Computed values

Calculations on an In atom (bonded to 6 O; to 5 O without the defect; 3.74 Å from the defect) at interstitial H (charge -1; as H on metal; nearest metals Zn at 1.6 Å, In at 1.9 Å, Zn at 2.9 Å, In at 3.1 Å and Ga at 3.2 Å) in melt-quenched amorphous InGaZnO4 (quench rate 270 K/ps) with LAK on r²SCAN geometries (remark: such values missed their lab check, which had only other elements; a learned potential made the glass; usually not the lowest form at this charge) yield a quadrupole coupling C_Q of ¹¹⁵In of -286 MHz.